N-bound H⁺ at the 180° (21-30) DW in wz-GaN, stepped IDB* (a kink each 2½ cells), propagating through movement of those kinks, net defect charge +1, one defect in each 87 Å² of wall; r²SCAN+rVV10 (remark: not checked against measurements); activation energy for motion of an equal area of pristine domain wall 1.138 eV
nitrogen substituted for oxygen at the 180° domain wall on the (11-20) plane of LiNbO3 (space group R3c), Y-wall geometry, charge state -1, defect at (0.625, 0.875, 0.25) in the paraelectric parent's rhombohedral setting, one defect per 82 Å² of wall area; r²SCAN+rVV10 (remark: not checked against measurements); activation energy for motion of an equal area of pristine domain wall 0.212 eV
Gd in place of Hf paired with a vacancy of O at the 180° domain wall on (010) in polar orthorhombic (Pca21) HfO2, with the tetragonal pattern kept and the polar layers in register, charge +1, defect at (0, 0, 0) and (0.25, -0.25, -0.25) of the non-polar parent's cell, 3-fold O site, one defect per 53 Å² of wall, wall moving with oxygen staying in its cation tetrahedron; PBEsol on r²SCAN+rVV10 geometries (remark: not checked against measurements); activation energy for motion of an equal area of pristine domain wall 0.234 eV
V_O at the 180° (100) DW in polar o-phase HfO2 (Pca2_1), no sign change of the tetragonal X2⁻ mode, polar layers in register, net charge +2, defect at fractional position (0.25, 0.25, 0.25) of the nonpolar parent, O site with CN = 4, wall area 51 Å² per defect, wall migration by the shift-inside path (O stays in its cation tetrahedron); HSE06 on r²SCAN+rVV10 geometries (remark: not checked against measurements; depends on the cell's width); activation energy for motion of an equal area of pristine domain wall 0.337 eV
(Gd_Hf, V_O) defect pair at the 180° domain wall parallel to (010) in the polar orthorhombic Pca2₁ phase of Hf0.5Zr0.5O2, wall propagation by O passage through the cation plane, tetragonal mode flipped with zero polar-layer shift (local Pbca stacking), (001)-layered cations, total defect charge +1, sites (0, 0, 0) and (0.25, -0.25, 0.25) of the nonpolar prototype cell, 3-fold O site, areal pair density 1/(53 Å²); r²SCAN on r²SCAN+rVV10 geometries (remark: not checked against measurements); activation energy for motion of an equal area of pristine domain wall 0.774 eV
V_O at the 180° (010) DW in polar o-phase Hf0.5Zr0.5O2 (Pca2_1), with the tetragonal pattern kept and the polar layers in register, cations ordered in planes that alternate along c, at +1% biaxial strain across the polar axis, charge +2, defect at (0.25, 0.75, 0.25) of the non-polar parent's cell, 3-fold O site, one defect per 53 Å² of wall, wall moving with oxygen staying in its cation tetrahedron; LDA on r²SCAN+rVV10 geometries (remark: not checked against measurements); activation energy for motion of an equal area of pristine domain wall 0.138 eV
(Y_Hf, V_O) defect pair at the 180° domain wall parallel to (010) in the polar orthorhombic Pca2₁ phase of Hf0.5Zr0.5O2, wall propagation by O passage through the cation plane, tetragonal mode flipped with zero polar-layer shift (local Pbca stacking), (001)-layered cations, total defect charge +1, sites (0, 0, 0) and (0.25, -0.25, 0.25) of the nonpolar prototype cell, 3-fold O site, areal pair density 1/(53 Å²); PBEsol on r²SCAN+rVV10 geometries (remark: not checked against measurements); activation energy for motion of an equal area of pristine domain wall 0.729 eV
(La_Hf, V_O) defect pair at the 180° domain wall parallel to (100) in the polar orthorhombic Pca2₁ phase of HfO2, defect complex of charge +1 at (0.5, 0, 0.5) and (0.25, -0.25, 0.25) in the paraelectric parent cell, 3-coordinated O site, one per 51 Å² of wall, tetragonal pattern unreversed, polar layers unshifted, oxygen staying within its cation tetrahedron as the wall advances; LDA on r²SCAN+rVV10 geometries (remark: not checked against measurements; depends on the cell's width); activation energy for motion of an equal area of pristine domain wall 0.316 eV
substitutional C on the N site at the 180° domain wall lying in the (21-30) plane of wurtzite AlN, stepped IDB* (a kink each 2½ cells), propagating through movement of those kinks, net defect charge -1, one defect in each 123 Å² of wall; r²SCAN on r²SCAN+rVV10 geometries (remark: not checked against measurements); activation energy for motion of an equal area of pristine domain wall 1.519 eV
Mg impurity replacing Hf at the 180° DW on (010) in the polar o-phase (Pca2_1) of HfO2, Pbca-like wall, tetragonal mode reversed, polar layers in registry, charge state -2, defect at (0, 0, 0) in the nonpolar parent cell, one defect per 53 Å² of wall, wall motion with O passing through the cation plane; HSE06 on r²SCAN+rVV10 geometries (remark: not checked against measurements); activation energy for motion of an equal area of pristine domain wall 0.930 eV
aluminum substituted for titanium at the head-to-tail 90° (101) domain boundary in tetragonal PbTiO3, defect of charge -1 located at (0.5, 0.5, 0.5) in the paraelectric parent cell, one per 89 Å² of wall area; r²SCAN on r²SCAN+rVV10 geometries (remark: not checked against measurements; a lower bound); activation energy for motion of an equal area of pristine domain wall 0.047 eV
N impurity replacing O at the 180° DW on (010) in the polar o-phase (Pca2_1) of Hf0.5Zr0.5O2, for a defect in the -1 charge state on the 3-fold oxygen site at (0.25, 0.75, 0.25) of the nonpolar parent cell, one per 53 Å² of wall, cation layers alternating along c, tetragonal distortion inverted, polar layers in registry, Pbca-like wall advancing as O moves through the cation plane; LDA on r²SCAN+rVV10 geometries (remark: not checked against measurements); activation energy for motion of an equal area of pristine domain wall 0.766 eV